DFT results

compound	functional	calculated E<sub>g</sub> (direct) [eV]	measured
alpha-gallium mononitride	HSE06	3.20	band gap = 3.45 eV (hexagonal)